Calculated properties

crystal, symmetry, system, method, result
Ta2O5, Cmmm, -1% uniaxial strain along [010], CHGNet 0.3.0 (machine-learned potential), elastic strain energy 0.958 meV atom⁻¹; tension-positive uniaxial stress -2.112 GPa
SiC, P3m1, -1.5% biaxial strain in the (10-10) plane, PET-OMAD-S (machine-learned potential), elastic strain energy 7.980 meV atom⁻¹; average of the two in-plane principal stresses (tension taken as positive) -8.342 GPa
Ti2ZrBa3O9, "Amm2, orthorhombic", -2% uniaxial deformation along [100], DFT (PBE), elastic strain energy 3.248 meV atom⁻¹; tension-positive uniaxial stress -3.617 GPa
Ta3CrV2C6, "C2/m, monoclinic", (100)-plane biaxial strain: +2.4%, PET-OMat-S (machine-learned potential), elastic strain energy 18.76 meV atom⁻¹; average of the two in-plane principal stresses (tension taken as positive) 12.11 GPa
ordered Mo0.5W0.5S2, -, "free-standing 2D crystal, uniaxial ΔL/L0 = +3% along the in-plane direction orthogonal to a shortest lattice vector", PET-OMAD-S+D3(BJ) (machine-learned potential), "elastic strain energy 9.427 meV atom⁻¹; in-plane uniaxial stress (+ tensile, − compressive) 3.618 N/m"
ReO3-type tungstia, -, (001)-plane biaxial strain: -0.75%, DFT (PBE), elastic strain energy 3.392 meV atom⁻¹; average of the two in-plane principal stresses (tension taken as positive) -5.059 GPa
ScY3O6, "R3, rhombohedral", (10-10)-plane biaxial strain: +1%, DFT (PBEsol), elastic strain energy 1.691 meV atom⁻¹; average of the two in-plane principal stresses (tension taken as positive) 2.234 GPa
silver orthothioarsenite, "C2/c, monoclinic", "-3% [001] uniaxial strain, lateral dimensions fixed", DFT (r2SCAN), elastic strain energy 3.306 meV atom⁻¹; tension-positive uniaxial stress -1.611 GPa